First-principles data

KZr$_2$Te$_3$ (P$\bar{6}$m2)
functional: DFT-r2SCAN
remark: the magnetic order is undecided
largest site-resolved magnetic moment: 0.33 Bohr magnetons
magnetisation μ$_{0M}$: 0.07 T
absolute spin polarisation at the Fermi level: 33 %
energy change from FM to the most stable non-FM ordering: 0.0 meV per magnetic atom

KCu$_4$As$_2$ (R$\bar{3}$m)
functional: DFT-r2SCAN
ΔH$_f$: -0.23 eV/atom

CsCuO (Cmcm)
functional: DFT-r2SCAN
pressure derivative of the average refractive index (dn/dP): 43.23 10⁻³ per GPa
highest photoelastic stress coefficient: 87.45 per TPa
largest longitudinal-mode acousto-optic figure of merit: 404.53 10⁻¹⁵ s³/kg
max. Brillouin FOM (n⁷p²/ρv): 1280.1 10⁻⁹ m² s/kg

elpasolite Cs2NaLuBr6 (Fm-3m)
functional: DFT-HSE06
calculated min. direct gap: 5.65 eV